Computed values

| Formula | Space group | Functional | Result |
|---|---|---|---|
| KCuCoBr$_5$ | C2/c | r2SCAN+U+rVV10 | size of the Cu NMR quadrupolar coupling C$_Q$ 60.3 MHz; maximum copper nuclear quadrupole resonance (NQR) frequency 30.2 MHz; V$_{zz}$(Co) -2.12 ×10²¹ V/m²; η of the EFG at Co 0.57; size of the Co NMR quadrupolar coupling C$_Q$ 21.5 MHz; maximum cobalt nuclear quadrupole resonance (NQR) frequency 4.46 MHz |
| CaMg14MnO16 | Pmmm | r2SCAN+U | size of the Mn NMR quadrupolar coupling C$_Q$ 36.1 MHz; maximum manganese nuclear quadrupole resonance (NQR) frequency 9.86 MHz |